ordered EuZn2Si1.5Ge0.5 (Amm2) was studied in r2SCAN, where its density of states within about 0.4 eV of the Fermi level equals 0.465 states/eV per atom, its spin polarisation near the Fermi level equals 54.65 % and its largest spin moment on one atom equals 6.491 μB.
Within HSE06, a (110)-oriented CdO surface (I4/mcm) (10.8 Å film) is found to have an ionization energy of 5.45 eV.
Within HLE16, KLiPdCl6 (P312) is found to have a mean electronic relative permittivity of 3.087 and a long-wavelength refractive index (mean over directions) of 1.757.
Within r2SCAN, a Br dopant on a S site in Zr3S (Cmcm) (1 in 6) is found to have a lattice constant a of 3.643 Å, a lattice constant b of 10.18 Å, a lattice constant c of 8.549 Å, a mean distance from the doped site to its 9 nearest neighbours of 2.849 Å and a change in volume per atom of 1.308 %.
Within r2SCAN+D4, an Au dopant on a Sb site in famatinite (Cu3SbS4) (1 in 4) is found to have a density of states within about 0.4 eV of the Fermi level of 0.369 states/eV per atom.
AgGeSiP3 (Cm) was studied in PET-MAD-S 1.6 (machine-learned potential) (remark: without LO-TO splitting), where its top optical phonon equals 483 cm-1.
Within r2SCAN, a neutral Au vacancy (site 2 of 3) in Sr2Au4CuSi3 (P-4m2) (30-atom cell) is found to have a density of states within about 0.4 eV of the Fermi level of 0.356 states/eV per atom.
Within HSE06, a neutral S vacancy (site 1 of 3) in PbSn2S3 (P-1) (36-atom cell) is found to have a theoretical widest gap near the Fermi level of 1.326 eV and a theoretical gap between filled and empty levels of 1.326 eV.